layered lithium niobite, substitutional cobalt on the lithium site, substitution level 1/8
functional: DFT-r2SCAN
cell spin magnetic moment: 2 Bohr magnetons
largest on-site spin moment: 1.892 Bohr magnetons

LiAlTe2 in I-42d, (110) surface, 6.7 Å film
functional: DFT-PBEsol
ionization potential: 5.6 eV